Relaxed structures from a DFT study of an adatom of H on free-standing monolayer TiS3

They can include metastable forms and reference structures, such as a clean host or a free molecule. Learned potentials proposed many of the starting structures, and made any amorphous part.

A slab (HS144Ti48, charge -1), relaxed in HSE06:
193
Lattice="20.373 0 0 0 20.0266 0 0 0 22" pbc="T T F"
S 0.001 1.479 7.644
S 16.975 1.479 7.644
S 0.002 3.506 7.634
S 3.405 3.505 7.65
S 13.573 3.505 7.65
S 16.976 3.505 7.634
S 0 6.487 7.642
S 16.978 6.487 7.643
S 0.002 8.513 7.64
S 3.4 8.512 7.65
S 13.578 8.512 7.65
S 16.976 8.513 7.639
S 0.001 11.496 7.65
S 16.977 11.496 7.65
S 3.405 1.478 7.655
S 6.794 1.48 7.665
S 10.183 1.48 7.665
S 13.572 1.478 7.655
S 6.794 3.506 7.664
S 10.184 3.506 7.664
S 3.397 6.486 7.653
S 6.792 6.488 7.656
S 10.185 6.488 7.656
S 13.58 6.486 7.653
S 6.792 8.514 7.657
S 10.185 8.514 7.657
S 3.399 11.499 7.657
S 6.792 11.5 7.662
S 10.186 11.5 7.662
S 13.579 11.499 7.657
S 0 13.522 7.659
S 3.397 13.525 7.661
S 6.791 13.526 7.664
S 10.187 13.526 7.664
S 13.581 13.526 7.661
S 16.978 13.522 7.659
S 0 16.504 7.663
S 3.392 16.511 7.675
S 6.788 16.507 7.675
S 10.189 16.507 7.675
S 13.585 16.511 7.675
S 16.977 16.503 7.663
S 3.385 18.537 7.682
S 6.787 18.533 7.674
S 10.192 18.533 7.674
S 13.594 18.537 7.682
S 16.985 18.53 7.684
S 20.367 18.53 7.684
Ti 1.695 2.5 9.13
Ti 5.09 2.495 9.149
Ti 11.887 2.495 9.149
Ti 15.282 2.5 9.13
Ti 18.675 2.499 9.131
Ti 1.69 7.5 9.135
Ti 5.089 7.5 9.143
Ti 8.489 7.501 9.146
Ti 11.888 7.5 9.143
Ti 15.287 7.5 9.135
Ti 18.675 7.501 9.133
Ti 1.694 12.505 9.145
Ti 15.284 12.505 9.145
Ti 18.675 12.503 9.146
Ti 8.489 2.495 9.154
Ti 5.09 12.511 9.15
Ti 8.489 12.512 9.151
Ti 11.888 12.511 9.15
Ti 1.685 17.514 9.168
Ti 5.084 17.522 9.163
Ti 8.489 17.521 9.159
Ti 11.893 17.522 9.163
Ti 15.293 17.514 9.168
Ti 18.675 17.504 9.165
S 1.691 4.999 10.036
S 5.095 4.999 10.039
S 8.489 4.999 10.043
S 11.883 5 10.039
S 15.286 4.999 10.036
S 18.675 4.985 10.017
S 1.697 10.001 10.032
S 5.094 10.006 10.037
S 8.489 10.007 10.04
S 11.884 10.006 10.037
S 15.281 10.001 10.032
S 18.675 9.999 10.025
S 5.091 15.014 10.049
S 8.489 15.014 10.049
S 11.887 15.015 10.049
S 18.675 15.005 10.044
S 1.668 0.007 10.075
S 15.309 0.007 10.075
S 18.675 -0.001 10.061
S 1.694 15.005 10.051
S 15.284 15.005 10.051
S 5.088 20.021 10.054
S 8.489 20.019 10.053
S 11.89 20.021 10.054
S 0.012 2.514 10.871
S 3.39 2.5 10.896
S 6.789 2.496 10.905
S 10.188 2.496 10.905
S 13.588 2.5 10.896
S 16.965 2.515 10.871
S -0.002 7.5 10.88
S 3.391 7.502 10.892
S 6.79 7.503 10.897
S 10.188 7.504 10.897
S 13.586 7.502 10.892
S 16.979 7.5 10.88
S 0.003 12.495 10.893
S 3.392 12.506 10.902
S 6.79 12.51 10.904
S 10.188 12.51 10.904
S 13.585 12.506 10.902
S 16.975 12.496 10.893
S 0.002 17.493 10.911
S 3.387 17.519 10.917
S 6.789 17.517 10.913
S 10.189 17.517 10.913
S 13.591 17.519 10.917
S 16.976 17.493 10.912
Ti 3.367 0.004 11.802
Ti 13.61 0.004 11.802
Ti 3.375 4.998 11.787
Ti 6.785 5.001 11.794
Ti 10.192 5.001 11.794
Ti 13.602 4.998 11.787
Ti 17.019 4.959 11.818
Ti 20.331 4.959 11.818
Ti 3.387 9.999 11.788
Ti 6.788 10.005 11.792
Ti 10.19 10.005 11.792
Ti 13.591 9.999 11.788
Ti 16.991 9.981 11.792
Ti 20.36 9.981 11.792
Ti 3.385 15.01 11.801
Ti 6.788 15.013 11.801
Ti 10.19 15.013 11.801
Ti 13.593 15.01 11.801
Ti 16.995 15 11.818
Ti 20.356 15 11.817
Ti 6.784 20.017 11.805
Ti 10.194 20.017 11.805
Ti 17.039 0.076 11.881
Ti 20.311 0.076 11.88
S 18.675 1.373 13.128
S 18.675 18.659 13.13
S 18.675 6.046 13.207
S 18.675 13.893 13.224
S 1.731 1.045 13.309
S 5.101 1.012 13.284
S 8.489 1.008 13.285
S 11.877 1.012 13.284
S 15.247 1.045 13.31
S 18.675 3.843 13.258
S 1.704 3.985 13.295
S 5.09 3.988 13.277
S 8.489 3.989 13.282
S 11.887 3.988 13.277
S 15.273 3.985 13.295
S 1.683 6.008 13.268
S 5.084 6.013 13.277
S 8.489 6.014 13.281
S 11.893 6.013 13.277
S 15.295 6.008 13.268
S 18.675 8.936 13.263
S 1.701 8.983 13.282
S 5.093 8.989 13.277
S 8.489 8.991 13.279
S 11.884 8.989 13.277
S 15.277 8.983 13.282
S 1.69 11.009 13.268
S 5.087 11.014 13.279
S 8.489 11.017 13.281
S 11.89 11.014 13.279
S 15.288 11.009 13.269
S 18.675 10.992 13.277
S 1.696 14.001 13.304
S 5.092 13.998 13.288
S 8.489 13.999 13.288
S 11.886 13.998 13.288
S 15.281 14.001 13.304
S 1.7 16.027 13.283
S 5.093 16.024 13.289
S 8.489 16.025 13.288
S 11.885 16.024 13.289
S 15.278 16.027 13.283
S 1.651 19.05 13.321
S 5.068 19.014 13.294
S 8.489 19.009 13.297
S 11.909 19.014 13.294
S 15.326 19.049 13.321
S 18.676 15.963 13.357
H 18.677 19.182 14.366

A slab (HS144Ti48, charge -2, net moment 1 μB), relaxed in r2SCAN+rVV10:
193
Lattice="20.407 0 0 0 20.027 0 0 0 22" pbc="T T F"
S 0.002 1.475 7.617
S 3.412 1.476 7.628
S 6.806 1.477 7.641
S 10.2 1.477 7.641
S 13.594 1.476 7.628
S 17.003 1.475 7.617
S 0.003 3.512 7.61
S 3.411 3.514 7.625
S 6.805 3.513 7.639
S 10.201 3.513 7.639
S 13.595 3.514 7.626
S 17.004 3.512 7.609
S -0.001 6.484 7.623
S 3.401 6.483 7.634
S 6.803 6.486 7.636
S 10.204 6.486 7.636
S 13.606 6.483 7.633
S 17.008 6.483 7.623
S 0.001 8.52 7.621
S 3.404 8.52 7.631
S 6.803 8.523 7.638
S 10.203 8.522 7.638
S 13.602 8.52 7.631
S 17.005 8.52 7.621
S 0 11.493 7.633
S 3.402 11.495 7.639
S 6.802 11.496 7.641
S 10.204 11.496 7.642
S 13.605 11.495 7.639
S 17.007 11.492 7.633
S -0.001 13.529 7.641
S 3.4 13.532 7.643
S 6.802 13.533 7.644
S 10.205 13.532 7.644
S 13.606 13.532 7.643
S 17.008 13.529 7.641
S -0.001 16.499 7.644
S 17.007 16.499 7.645
S 6.799 18.538 7.648
S 10.208 18.538 7.648
S 3.397 16.505 7.652
S 6.8 16.502 7.65
S 10.206 16.502 7.651
S 13.608 16.505 7.651
S 3.391 18.542 7.656
S 13.616 18.542 7.656
S 17.013 18.536 7.659
S 20.401 18.536 7.66
Ti 1.701 2.502 9.12
Ti 5.1 2.497 9.142
Ti 8.503 2.497 9.147
Ti 11.906 2.497 9.142
Ti 15.305 2.502 9.12
Ti 18.706 2.499 9.121
Ti 1.691 7.501 9.133
Ti 5.097 7.502 9.14
Ti 8.503 7.503 9.142
Ti 11.909 7.502 9.14
Ti 15.315 7.501 9.133
Ti 18.707 7.501 9.134
Ti 1.695 12.507 9.145
Ti 5.097 12.512 9.148
Ti 8.503 12.513 9.147
Ti 11.909 12.512 9.148
Ti 15.311 12.507 9.145
Ti 18.707 12.505 9.148
Ti 1.69 17.516 9.16
Ti 5.094 17.522 9.155
Ti 8.503 17.52 9.152
Ti 11.912 17.522 9.155
Ti 15.316 17.516 9.16
Ti 18.707 17.51 9.161
S 1.691 4.999 10.035
S 5.104 5.001 10.033
S 8.503 5 10.036
S 11.902 5.001 10.033
S 15.315 4.999 10.035
S 18.706 4.981 10.015
S 1.698 10.001 10.032
S 5.102 10.007 10.034
S 8.503 10.008 10.036
S 11.905 10.007 10.034
S 15.309 10.001 10.032
S 18.707 9.997 10.025
S 1.694 15.009 10.049
S 5.099 15.017 10.044
S 8.503 15.016 10.043
S 11.907 15.017 10.044
S 15.312 15.009 10.049
S 18.707 15.01 10.045
S 5.097 20.023 10.043
S 8.503 20.021 10.043
S 11.909 20.023 10.043
S 1.676 0.008 10.06
S 15.33 0.008 10.06
S 18.707 0.004 10.053
S 0.016 2.512 10.87
S 3.397 2.5 10.898
S 6.801 2.497 10.908
S 10.205 2.497 10.908
S 13.609 2.5 10.898
S 16.99 2.512 10.87
S -0.001 7.497 10.888
S 3.397 7.502 10.899
S 6.801 7.504 10.904
S 10.205 7.505 10.904
S 13.609 7.502 10.899
S 17.007 7.497 10.888
S 0.002 12.497 10.905
S 3.398 12.508 10.911
S 6.802 12.512 10.911
S 10.205 12.512 10.911
S 13.608 12.508 10.911
S 17.005 12.498 10.905
S 0.004 17.503 10.916
S 3.394 17.523 10.921
S 6.801 17.519 10.916
S 10.206 17.519 10.916
S 13.612 17.523 10.921
S 17.002 17.503 10.916
Ti 3.379 0.005 11.801
Ti 13.627 0.005 11.801
Ti 3.378 4.999 11.788
Ti 6.796 5.003 11.797
Ti 10.21 5.003 11.797
Ti 13.628 4.999 11.788
Ti 17.058 4.956 11.839
Ti 20.355 4.956 11.839
Ti 3.391 10 11.795
Ti 6.799 10.007 11.798
Ti 10.207 10.007 11.798
Ti 13.615 10 11.795
Ti 17.024 9.976 11.806
Ti 20.39 9.976 11.806
Ti 3.391 15.013 11.807
Ti 6.8 15.014 11.806
Ti 10.207 15.014 11.806
Ti 13.615 15.013 11.807
Ti 17.025 15.001 11.829
Ti 20.389 15.001 11.829
Ti 6.797 20.018 11.805
Ti 10.209 20.018 11.805
Ti 17.054 0.081 11.869
Ti 20.359 0.081 11.869
S 18.707 18.68 13.146
S 18.706 1.387 13.16
S 18.707 6.077 13.214
S 5.112 1.018 13.302
S 8.503 1.014 13.303
S 11.894 1.018 13.302
S 1.737 1.052 13.325
S 15.269 1.053 13.324
S 18.706 3.769 13.268
S 1.709 3.981 13.321
S 5.098 3.983 13.296
S 8.503 3.985 13.301
S 11.908 3.983 13.296
S 15.297 3.981 13.321
S 1.685 6.014 13.289
S 5.091 6.018 13.298
S 8.503 6.02 13.302
S 11.915 6.018 13.298
S 15.321 6.014 13.289
S 18.707 8.915 13.29
S 1.706 8.978 13.31
S 5.103 8.985 13.3
S 8.503 8.988 13.301
S 11.903 8.985 13.3
S 15.301 8.979 13.311
S 1.691 11.015 13.293
S 5.095 11.021 13.302
S 8.503 11.024 13.304
S 11.911 11.021 13.302
S 15.315 11.015 13.292
S 18.707 11 13.297
S 18.707 13.886 13.256
S 1.701 13.999 13.329
S 5.101 13.995 13.31
S 8.503 13.996 13.31
S 11.905 13.995 13.31
S 15.305 13.999 13.33
S 1.702 16.036 13.307
S 5.101 16.031 13.311
S 8.503 16.032 13.31
S 11.905 16.031 13.311
S 15.304 16.036 13.307
S 1.654 19.046 13.332
S 5.077 19.01 13.312
S 8.503 19.005 13.315
S 11.929 19.01 13.312
S 15.352 19.047 13.332
S 18.707 15.976 13.379
H 18.708 19.193 14.391

A slab (HS144Ti48, net moment 1 μB), relaxed in r2SCAN+rVV10:
193
Lattice="20.407 0 0 0 20.027 0 0 0 22" pbc="T T F"
S 3.405 1.479 7.221
S 6.817 1.51 7.19
S 10.209 1.488 7.212
S 13.6 1.488 7.212
S 16.991 1.509 7.192
S 20.403 1.48 7.221
S 0.006 3.514 7.225
S 3.399 3.514 7.225
S 6.814 3.544 7.216
S 10.21 3.523 7.21
S 13.6 3.524 7.209
S 16.997 3.543 7.213
S 6.793 6.493 7.248
S 10.2 6.491 7.24
S 13.608 6.491 7.24
S 17.015 6.493 7.249
S 10.2 8.524 7.24
S 13.609 8.525 7.24
S 10.2 11.483 7.238
S 13.608 11.483 7.238
S 6.794 13.514 7.245
S 10.2 13.517 7.238
S 13.608 13.517 7.238
S 17.015 13.514 7.245
S 0.004 16.495 7.216
S 3.396 16.495 7.216
S 6.815 16.464 7.207
S 10.21 16.486 7.206
S 13.598 16.486 7.207
S 16.992 16.464 7.208
S 3.408 18.529 7.211
S 6.823 18.498 7.183
S 10.211 18.521 7.21
S 13.599 18.521 7.21
S 16.988 18.498 7.182
S 20.404 18.53 7.212
S 0.005 6.484 7.262
S 3.397 6.484 7.263
S 0.007 8.518 7.266
S 3.396 8.518 7.265
S 6.792 8.527 7.256
S 17.018 8.526 7.255
S 0.005 11.491 7.263
S 3.395 11.49 7.263
S 6.791 11.481 7.253
S 17.016 11.48 7.254
S 0.004 13.524 7.258
S 3.397 13.524 7.258
Ti 1.702 2.482 8.724
Ti 5.125 2.51 8.703
Ti 8.519 2.509 8.712
Ti 11.905 2.503 8.716
Ti 15.291 2.51 8.712
Ti 18.685 2.51 8.703
Ti 8.501 7.506 8.744
Ti 11.904 7.506 8.738
Ti 15.308 7.506 8.744
Ti 8.501 12.502 8.741
Ti 11.904 12.502 8.736
Ti 15.307 12.502 8.741
Ti 1.701 17.528 8.718
Ti 5.126 17.496 8.693
Ti 8.519 17.499 8.708
Ti 11.905 17.506 8.714
Ti 15.29 17.499 8.708
Ti 18.683 17.497 8.693
Ti 1.701 7.496 8.769
Ti 5.097 7.5 8.762
Ti 18.712 7.501 8.761
Ti 1.701 12.513 8.765
Ti 5.097 12.508 8.758
Ti 18.711 12.508 8.758
S 5.23 20.015 9.497
S 18.58 20.014 9.497
S 1.701 4.972 9.648
S 5.099 4.99 9.637
S 8.506 5.003 9.626
S 11.905 5.002 9.622
S 15.303 5.003 9.625
S 18.71 4.99 9.636
S 8.499 10.004 9.643
S 11.904 10.004 9.636
S 15.309 10.004 9.642
S 1.701 15.039 9.641
S 5.101 15.019 9.63
S 8.506 15.006 9.622
S 11.904 15.007 9.62
S 15.302 15.006 9.622
S 18.707 15.019 9.629
S 1.702 20.02 9.639
S 8.523 20.018 9.591
S 11.905 20.018 9.599
S 15.287 20.017 9.591
S 1.701 10.006 9.66
S 5.094 10.005 9.656
S 18.714 10.005 9.656
S 3.413 2.464 10.494
S 6.816 2.495 10.482
S 10.208 2.497 10.487
S 13.603 2.497 10.487
S 16.994 2.495 10.481
S 20.397 2.464 10.494
S 0.006 7.486 10.537
S 3.396 7.486 10.537
S 6.804 7.499 10.518
S 10.205 7.503 10.508
S 13.604 7.503 10.508
S 17.005 7.499 10.517
S 0.006 12.526 10.534
S 3.395 12.527 10.534
S 6.804 12.511 10.515
S 10.204 12.506 10.506
S 13.604 12.506 10.506
S 17.005 12.511 10.515
S 3.418 17.544 10.48
S 6.816 17.513 10.476
S 10.207 17.512 10.484
S 13.602 17.512 10.484
S 16.993 17.513 10.476
S 20.39 17.544 10.479
Ti 3.643 20.022 11.187
Ti 20.169 20.023 11.188
Ti -0.002 4.962 11.415
Ti 3.404 4.962 11.416
Ti 6.809 4.993 11.397
Ti 10.207 4.999 11.392
Ti 13.602 4.999 11.392
Ti 17 4.992 11.396
Ti 0.001 10.006 11.426
Ti 3.4 10.007 11.426
Ti 6.803 10.005 11.414
Ti 10.205 10.005 11.405
Ti 13.604 10.005 11.405
Ti 17.006 10.005 11.414
Ti 6.809 15.017 11.392
Ti 10.207 15.01 11.389
Ti 13.601 15.01 11.389
Ti 16.999 15.018 11.392
Ti 3.406 15.052 11.406
Ti 20.402 15.053 11.406
Ti 6.872 20.019 11.371
Ti 10.219 20.019 11.374
Ti 13.591 20.018 11.375
Ti 16.939 20.019 11.37
S 1.703 19.937 12.665
S 5.086 1.006 12.841
S 18.724 1.006 12.843
S 1.701 16.169 12.837
S 5.096 19.001 12.835
S 18.716 19 12.833
S 8.515 1.009 12.887
S 11.905 1.008 12.883
S 15.295 1.009 12.886
S 1.701 3.857 12.854
S 5.116 3.966 12.914
S 8.511 3.974 12.891
S 11.905 3.977 12.891
S 15.299 3.974 12.891
S 18.693 3.965 12.912
S 5.105 6 12.897
S 8.505 6.009 12.9
S 11.905 6.012 12.897
S 15.304 6.009 12.899
S 18.704 5.999 12.898
S 1.701 8.99 12.927
S 5.105 8.989 12.921
S 8.506 8.988 12.91
S 11.904 8.988 12.906
S 15.302 8.988 12.91
S 18.703 8.988 12.92
S 1.701 11.029 12.922
S 5.106 11.024 12.921
S 8.507 11.023 12.91
S 11.904 11.022 12.905
S 15.302 11.023 12.909
S 18.703 11.023 12.922
S 5.103 14.011 12.889
S 8.504 14.001 12.896
S 11.904 13.997 12.894
S 15.304 14.001 12.896
S 18.704 14.011 12.888
S 5.114 16.045 12.909
S 8.509 16.035 12.887
S 11.904 16.032 12.888
S 15.299 16.035 12.887
S 18.695 16.045 12.911
S 8.519 18.999 12.884
S 11.906 19 12.881
S 15.293 18.999 12.883
S 1.701 5.896 12.968
S 1.7 14.13 12.968
S 1.705 19.862 14.725
H 1.706 18.516 14.818

A slab (HS144Ti48, net moment 1 μB), relaxed in HSE06:
193
Lattice="20.373 0 0 0 20.0266 0 0 0 22" pbc="T T F"
S 3.391 1.478 7.202
S 6.802 1.513 7.161
S 10.194 1.491 7.184
S 13.583 1.49 7.186
S 16.969 1.513 7.166
S 20.37 1.478 7.202
S 0.004 3.504 7.199
S 3.382 3.503 7.204
S 6.797 3.537 7.19
S 10.189 3.517 7.183
S 13.574 3.516 7.182
S 16.964 3.538 7.181
S 0.008 6.487 7.225
S 3.394 6.486 7.227
S 6.784 6.496 7.214
S 10.185 6.494 7.207
S 13.587 6.494 7.205
S 16.988 6.497 7.211
S 0.008 8.512 7.227
S 3.393 8.511 7.23
S 6.781 8.52 7.223
S 10.183 8.518 7.207
S 13.585 8.519 7.205
S 16.989 8.521 7.218
S 0.008 11.493 7.225
S 3.393 11.494 7.228
S 6.782 11.484 7.222
S 10.183 11.487 7.206
S 13.585 11.486 7.204
S 16.989 11.483 7.217
S 0.007 13.518 7.222
S 3.394 13.519 7.224
S 6.784 13.508 7.212
S 10.185 13.511 7.205
S 13.587 13.511 7.203
S 16.988 13.507 7.208
S 0.004 16.501 7.193
S 3.382 16.502 7.197
S 6.8 16.467 7.185
S 10.19 16.489 7.181
S 13.574 16.49 7.179
S 16.961 16.467 7.176
S 3.392 18.527 7.196
S 6.805 18.491 7.155
S 10.195 18.515 7.183
S 13.583 18.516 7.185
S 16.966 18.492 7.16
S 20.37 18.527 7.197
Ti 1.683 2.473 8.697
Ti 5.107 2.508 8.66
Ti 8.502 2.507 8.669
Ti 11.891 2.5 8.674
Ti 15.275 2.505 8.671
Ti 18.652 2.508 8.662
Ti 1.698 7.495 8.718
Ti 5.088 7.498 8.713
Ti 8.488 7.504 8.697
Ti 11.887 7.504 8.69
Ti 15.284 7.505 8.693
Ti 18.682 7.5 8.709
Ti 1.698 12.511 8.715
Ti 5.089 12.507 8.711
Ti 8.489 12.501 8.695
Ti 11.887 12.501 8.689
Ti 15.284 12.5 8.692
Ti 18.681 12.506 8.707
Ti 1.683 17.532 8.692
Ti 5.109 17.496 8.654
Ti 8.503 17.498 8.666
Ti 11.891 17.506 8.673
Ti 15.274 17.501 8.668
Ti 18.651 17.497 8.655
S 5.217 20.014 9.461
S 18.535 20.014 9.454
S 1.699 4.972 9.602
S 5.09 4.988 9.592
S 8.492 5.001 9.581
S 11.886 5.002 9.576
S 15.279 5.006 9.576
S 18.68 4.999 9.584
S 1.7 10.004 9.61
S 5.088 10.003 9.608
S 8.486 10.003 9.596
S 11.885 10.003 9.589
S 15.284 10.003 9.593
S 18.684 10.003 9.604
S 1.699 15.035 9.598
S 5.092 15.017 9.587
S 8.492 15.004 9.578
S 11.886 15.004 9.574
S 15.278 14.999 9.573
S 18.679 15.006 9.579
S 1.676 20.017 9.625
S 8.499 20.016 9.551
S 11.871 20.016 9.56
S 15.242 20.016 9.554
S 3.405 2.464 10.438
S 6.803 2.493 10.424
S 10.192 2.498 10.429
S 13.586 2.501 10.429
S 16.974 2.508 10.427
S 10.189 7.501 10.449
S 13.583 7.503 10.447
S 10.189 12.504 10.447
S 13.583 12.503 10.446
S 3.409 17.541 10.428
S 6.804 17.511 10.421
S 10.192 17.508 10.427
S 13.586 17.504 10.428
S 16.974 17.497 10.424
S 20.343 17.529 10.444
S 20.347 2.476 10.453
S 0.006 7.489 10.473
S 3.391 7.486 10.476
S 6.793 7.497 10.459
S 16.978 7.501 10.455
S 0.006 12.519 10.471
S 3.391 12.522 10.474
S 6.793 12.51 10.457
S 16.978 12.505 10.453
Ti 3.603 20.021 11.129
Ti 20.065 20.019 11.22
Ti 6.797 4.991 11.34
Ti 10.194 4.996 11.335
Ti 13.585 4.996 11.333
Ti 16.976 4.991 11.335
Ti 10.19 10.003 11.347
Ti 13.584 10.003 11.345
Ti 6.798 15.016 11.337
Ti 10.194 15.01 11.333
Ti 13.585 15.01 11.331
Ti 16.974 15.016 11.331
Ti 20.365 15.048 11.348
Ti 6.855 20.017 11.313
Ti 10.217 20.017 11.316
Ti 13.612 20.017 11.318
Ti 16.985 20.017 11.334
Ti 3.394 4.964 11.359
Ti 20.367 4.962 11.355
Ti 0.002 10.004 11.363
Ti 3.394 10.004 11.366
Ti 6.792 10.003 11.356
Ti 16.979 10.003 11.352
Ti 3.396 15.046 11.352
S 1.692 19.954 12.631
S 5.073 1.001 12.759
S 8.495 1.002 12.81
S 11.88 1.001 12.807
S 15.255 1 12.827
S 1.696 3.872 12.784
S 5.106 3.97 12.844
S 8.497 3.978 12.82
S 11.888 3.98 12.818
S 15.278 3.977 12.816
S 18.663 3.969 12.833
S 5.097 5.995 12.825
S 8.492 6.002 12.826
S 11.887 6.005 12.823
S 15.281 6.002 12.824
S 18.674 5.994 12.826
S 5.097 8.991 12.847
S 8.493 8.991 12.837
S 11.886 8.991 12.832
S 15.279 8.991 12.835
S 18.673 8.991 12.844
S 1.698 11.02 12.848
S 5.098 11.016 12.848
S 8.494 11.016 12.837
S 11.886 11.016 12.832
S 15.278 11.016 12.835
S 18.673 11.017 12.845
S 5.096 14.012 12.819
S 8.492 14.004 12.824
S 11.887 14.001 12.821
S 15.281 14.004 12.822
S 18.674 14.013 12.82
S 5.105 16.037 12.841
S 8.497 16.029 12.818
S 11.888 16.026 12.817
S 15.278 16.03 12.813
S 18.664 16.038 12.829
S 1.696 16.144 12.774
S 5.079 19.006 12.754
S 8.497 19.003 12.808
S 11.881 19.004 12.805
S 15.255 19.005 12.826
S 18.644 1 12.884
S 1.698 5.901 12.891
S 1.698 8.992 12.851
S 1.698 14.115 12.89
S 18.639 19.006 12.881
S 1.789 19.964 14.687
H 1.75 18.627 14.845

A slab (HS144Ti48, charge +1), relaxed in HSE06:
193
Lattice="20.373 0 0 0 20.0266 0 0 0 22" pbc="T T F"
S 3.409 1.516 7.124
S 6.796 1.493 7.148
S 10.182 1.493 7.148
S 13.568 1.516 7.124
S 6.797 3.518 7.149
S 10.18 3.518 7.149
S 3.407 18.485 7.128
S 6.795 18.507 7.15
S 10.183 18.507 7.15
S 13.57 18.485 7.128
S 0.004 1.483 7.156
S 16.973 1.483 7.156
S 3.408 3.539 7.154
S 13.57 3.539 7.154
S 16.982 3.507 7.162
S 20.368 3.507 7.162
S 3.386 6.498 7.184
S 6.787 6.495 7.178
S 10.19 6.495 7.178
S 13.591 6.498 7.185
S 16.982 6.488 7.198
S 20.368 6.488 7.198
S 3.385 8.52 7.195
S 6.787 8.518 7.18
S 10.19 8.518 7.18
S 13.592 8.52 7.195
S 16.983 8.511 7.203
S 20.368 8.511 7.203
S 3.385 11.481 7.196
S 6.787 11.483 7.181
S 10.19 11.483 7.181
S 13.593 11.481 7.196
S 16.983 11.491 7.204
S 20.367 11.49 7.204
S 3.386 13.504 7.186
S 6.787 13.506 7.18
S 10.19 13.506 7.18
S 13.591 13.504 7.186
S 16.982 13.514 7.2
S 20.368 13.514 7.2
S 3.405 16.462 7.159
S 6.796 16.483 7.15
S 10.181 16.482 7.15
S 13.572 16.462 7.159
S 16.983 16.494 7.169
S 20.367 16.494 7.169
S 0.003 18.518 7.16
S 16.974 18.518 7.16
Ti 1.72 2.513 8.623
Ti 5.108 2.51 8.633
Ti 8.489 2.503 8.637
Ti 11.87 2.51 8.633
Ti 15.258 2.513 8.623
Ti 18.675 2.481 8.647
Ti 1.718 17.49 8.628
Ti 5.107 17.491 8.635
Ti 8.489 17.497 8.638
Ti 11.87 17.491 8.635
Ti 15.259 17.49 8.628
Ti 1.693 7.499 8.682
Ti 5.092 7.505 8.666
Ti 8.489 7.505 8.661
Ti 11.886 7.505 8.666
Ti 15.284 7.499 8.682
Ti 18.675 7.495 8.688
Ti 1.693 12.502 8.684
Ti 5.091 12.496 8.667
Ti 8.489 12.496 8.662
Ti 11.886 12.496 8.668
Ti 15.285 12.502 8.684
Ti 18.675 12.506 8.69
Ti 18.675 17.522 8.652
S 1.827 20.015 9.425
S 15.15 20.015 9.425
S 8.489 4.997 9.547
S 8.489 15.003 9.549
S 5.112 20.013 9.514
S 8.489 20.013 9.52
S 11.866 20.013 9.514
S 1.696 4.984 9.559
S 5.096 4.997 9.55
S 11.881 4.997 9.55
S 15.281 4.984 9.559
S 18.675 4.964 9.571
S 1.691 10 9.583
S 5.09 10 9.57
S 8.489 10 9.565
S 11.888 10 9.571
S 15.287 10 9.583
S 18.675 10 9.587
S 1.695 15.017 9.563
S 5.096 15.003 9.552
S 11.882 15.003 9.552
S 15.283 15.017 9.563
S 18.675 15.037 9.575
S 18.675 20.016 9.572
S 0.016 2.458 10.4
S 3.41 2.489 10.392
S 6.795 2.49 10.398
S 10.183 2.49 10.398
S 13.567 2.489 10.392
S 16.962 2.458 10.4
S 3.397 7.492 10.431
S 6.792 7.497 10.422
S 10.186 7.497 10.422
S 13.581 7.492 10.431
S 16.982 7.479 10.448
S 20.368 7.479 10.448
S 3.396 12.508 10.432
S 6.792 12.503 10.423
S 10.186 12.503 10.423
S 13.581 12.508 10.432
S 16.983 12.52 10.45
S 20.368 12.52 10.45
S 0.012 17.544 10.408
S 3.409 17.512 10.395
S 6.795 17.51 10.399
S 10.183 17.51 10.399
S 13.568 17.512 10.395
S 16.966 17.544 10.408
Ti 0.235 20.009 11.101
Ti 16.742 20.009 11.101
Ti 0.004 4.962 11.327
Ti 3.402 4.991 11.311
Ti 6.794 4.998 11.307
Ti 10.183 4.998 11.307
Ti 13.575 4.991 11.311
Ti 16.973 4.962 11.327
Ti -0.001 9.999 11.344
Ti 3.396 10 11.333
Ti 6.792 10 11.324
Ti 10.186 10 11.324
Ti 13.582 10 11.333
Ti 16.979 9.999 11.344
Ti 0.002 15.036 11.332
Ti 3.401 15.009 11.314
Ti 6.794 15.002 11.309
Ti 10.183 15.002 11.309
Ti 13.576 15.009 11.314
Ti 16.975 15.036 11.332
Ti 3.466 20.011 11.281
Ti 6.808 20.012 11.284
Ti 10.17 20.012 11.284
Ti 13.511 20.012 11.281
S 18.675 0.063 12.601
S 1.697 0.998 12.725
S 15.28 0.997 12.725
S 18.675 3.864 12.75
S 1.686 19.001 12.73
S 15.292 19.001 12.73
S 5.11 1 12.774
S 8.489 1 12.772
S 11.868 1 12.774
S 1.709 3.968 12.813
S 5.1 3.977 12.791
S 8.489 3.98 12.791
S 11.877 3.977 12.791
S 15.268 3.968 12.813
S 1.7 5.992 12.794
S 5.095 6.001 12.798
S 8.489 6.004 12.796
S 11.883 6.001 12.798
S 15.277 5.992 12.794
S 1.701 8.987 12.823
S 5.096 8.988 12.813
S 8.489 8.988 12.809
S 11.881 8.988 12.813
S 15.276 8.987 12.823
S 18.675 8.984 12.825
S 1.701 11.011 12.823
S 5.096 11.012 12.813
S 8.489 11.012 12.809
S 11.881 11.012 12.813
S 15.276 11.011 12.823
S 18.675 11.011 12.828
S 1.7 14.007 12.798
S 5.095 13.999 12.8
S 8.489 13.996 12.797
S 11.882 13.999 12.8
S 15.277 14.007 12.798
S 1.71 16.031 12.816
S 5.1 16.023 12.793
S 8.489 16.02 12.792
S 11.877 16.023 12.793
S 15.267 16.031 12.816
S 18.675 16.129 12.757
S 5.106 19 12.777
S 8.489 19 12.774
S 11.871 19 12.777
S 18.675 5.892 12.863
S 18.675 14.101 12.865
S 18.675 19.975 14.65
H 18.676 1.276 14.876
